Calculated properties

A (111̄) slab of SrP₂ (strontium phosphide) [P2₁/c] was studied in r²SCAN, where its γ_surf equals 0.7 J/m^2.
ordered SbTe₀.₅S₂.₅(100) surface [P2₁/m] was studied in r²SCAN+rVV10, where its γ_surf equals 0.2 J/m^2.
Within r²SCAN, a (010) slab of Ni₅Cu₇ intermetallic [Cmmm] is found to have a γ_surf of 2.0 J/m^2.
A (101̄2) slab of TmPt₃Ga₂ intermetallic [P6₃/mmc] was studied in r²SCAN, where its γ_surf equals 1.5 J/m^2.
Within LDA, a (130) slab of Nb₁₀C₇ (niobium carbide) [C2/m] is found to have a γ_surf of 3.0 J/m^2.
The (100) surface of BaY2S4 [Pnma] was studied in r²SCAN, where its γ_surf equals 0.7 J/m^2.
Within r²SCAN, the (120) surface of Cs2CdTe2 [Ibam] is found to have a γ_surf of 0.2 J/m^2.
Within r²SCAN, a (111) slab of CuPt₅Se₈ (copper platinum selenide) [F4̄3m] is found to have a γ_surf of 0.6 J/m^2.
A (114) slab of FeNi₂ intermetallic [I4₁/amd] was studied in r²SCAN, where its γ_surf equals 2.4 J/m^2.
The (11-23) surface of LiTaTeO6 [R3] was studied in r²SCAN (remark: may be polar), where its γ_surf equals 1.4 J/m^2.
The (112) surface of PrPtSi [I41md] was studied in r²SCAN, where its γ_surf equals 1.2 J/m^2.
Within r²SCAN, a (210) slab of TiNbAs (titanium niobium arsenide) [Pnma] is found to have a γ_surf of 1.7 J/m^2.
Within r²SCAN, a (110) slab of ZnScGaO₄ (zinc scandium gallium oxide) [Imma] is found to have a γ_surf of 1.2 J/m^2.
A (111) slab of Zr₃NbO (zirconium niobium oxide) [Pm3̄m] was studied in r²SCAN, where its γ_surf equals 1.9 J/m^2.
A (101̄3) slab of MgNbBr₆ (magnesium niobium bromide) [P3̄1c] was studied in r²SCAN+rVV10, where its γ_surf equals 0.2 J/m^2.
Within r²SCAN, the (100) surface of HfZrC [C2/m] is found to have a γ_surf of 1.7 J/m^2.
Within r²SCAN, a (111̄) slab of Ta₁₁OsSi₂₄ (tantalum osmium silicide) [C2] is found to have a γ_surf of 2.0 J/m^2.
A (202̄1) slab of Sc₃SnN₂ (scandium tin nitride) [P6₃/mmc] was studied in r²SCAN, where its γ_surf equals 1.4 J/m^2.
melilite-type Ba₂MgGe₂O₇(001) surface was studied in r²SCAN, where its γ_surf equals 0.9 J/m^2.
The (100) surface of ZrBe [Pm-3m] was studied in r²SCAN, where its γ_surf equals 2.4 J/m^2.
The (01-15) surface of AlSbO3 [R3m] was studied in r²SCAN+rVV10, where its γ_surf equals 1.1 J/m^2.
Within r²SCAN, the (211) surface of NaLi3GeO4 [I4/m] is found to have a γ_surf of 0.9 J/m^2.
Within r²SCAN, the (11-20) surface of Th2RuAl3 [P63/mmc] is found to have a γ_surf of 1.5 J/m^2.
C₆O₂F₄(102̄) surface [P2₁/c] was studied in r²SCAN+rVV10, where its γ_surf equals 0.1 J/m^2.